At the r2SCAN level, NiNa₆Si₂ (P-3m1) shows a density of 1.57 g/cm³, a cohesive energy of 2.36 eV/atom and a states at Fermi level of 0.366 per eV per atom.

According to r2SCAN, Hf₃ScC₄ (Pm-3m) has a volume of 12.5 Å³ per atom.

At the r2SCAN+U level, TaFeO₄ (I4₁md) shows a largest longitudinal piezoelectric strain coefficient of 1.4 pC/N, a largest longitudinal piezoelectric stress coefficient of 0.55 C/m², a largest transverse coefficient e31,f of a clamped film of 0.11 C/m², a hydrostatic piezoelectric coefficient of 1.0 pC/N, a least principal strain coefficient in a field along the polar axis of -0.2 pC/N and a largest piezoelectric shear coefficient of 2.2 pC/N.

According to an independent-particle absorption spectrum with spin-orbit coupling (r2SCAN, with HSE06's shift), Mg2Zn5Al2O14H14Br4Cl2F4 (P-1) (gap: HSE06, wavelength: 589, thickness: 500) has a computed height of the onset of absorption above the band gap with spin-orbit coupling of 0.20 eV, a refractive index at 589 nm with spin-orbit coupling of 1.93 and a birefringence at 589 nm with spin-orbit coupling of 0.854.

According to r2SCAN, Ga₃SiAsTeSe₂ (P3m1) has an electronic permittivity by r2SCAN of 8.50.

At the r2SCAN level, Al₃ZnSc₄ (R-3m) shows a density of 3.56 g/cm³, an energy above competing phases of 0 meV/atom, a cohesive energy of 4.01 eV/atom and a states at Fermi level of 0.43 per eV per atom.

According to r2SCANh, CsHf₆O₂C₃N₆F₁₅ (Cm) has a formation energy of -2.93 eV per atom.

According to r2SCAN+rVV10, YLaSb₂Te₂ (P4mm) has a field gradient Vzz at Sb of -44.49 10²¹ V/m², an asymmetry η of the gradient at Sb of 0.01 and a frequency of ¹²¹Sb's highest NQR line of 175.2 MHz.

At the HSE06+D3 level, BaSnP2 (I-42d) shows a computed least direct gap of 1.54 eV, a density of 4.83 g/cm³ and an energy above competing phases of 79 meV/atom.

According to r2SCAN+rVV10, Cu3Cd6In3Sn2S14 (P1) has a formation energy of -0.65 eV per atom.

According to r2SCAN, GaCoMg₂Ge₂ (P-4m2) has a density of 5.45 g/cm³, an energy above competing phases of 149 meV/atom and a states at Fermi level of 0.36 per eV per atom.

At the r2SCAN+rVV10 level, AgBa₂As (Fm-3m) shows a formation energy of -0.87 eV per atom.

At the r2SCAN+rVV10 level, a (10-10)-oriented surface of BiBaK (P6₃/mmc) shows a surface energy of 0.45 J/m².

At the Boltzmann equation in r2SCAN+U level, SnV3O8 (P1) (remark: without scattering by spins) shows a ratio of the best direction's lattice thermal conductivity to the worst's at 300 K by the Boltzmann equation in r2SCAN+U of 1.40, a lattice thermal conductivity in its worst direction at 300 K by the Boltzmann equation in r2SCAN+U of 8.06 W/(m K) and a mean lattice thermal conductivity in r2SCAN+U at 300 K of 10.15 W/(m K).

At the r2SCAN+U level, VWO5 (P-1) shows a largest atomic moment of 0.71 μB, a magnetisation of 0.00 T and a lead of parallel spins over the best other order of -4 meV per magnetic atom.

At the AMSET without the carriers' screening of phonons (r2SCAN's bands fitted to HSE06's, with spin-orbit coupling) level, ZnHgGeTe₄ (I-4) (temperature: 600, bands: hse06, carriers: electrons, doping: 19) shows a Seebeck coefficient with 10¹⁹ electrons per cm³ at 600 K by AMSET of -299 μV/K, a peak power factor with electrons at 600 K by AMSET of 13.2 μW/(cm K²), a peak power factor with electrons at 600 K by AMSET along the best axis of 14.9 μW/(cm K²), a ratio of the best axis's peak power factor with electrons at 600 K by AMSET to the worst axis's at that doping of 1.5 and a peak figure of merit with electrons at 600 K for an assumed lattice of 0.57.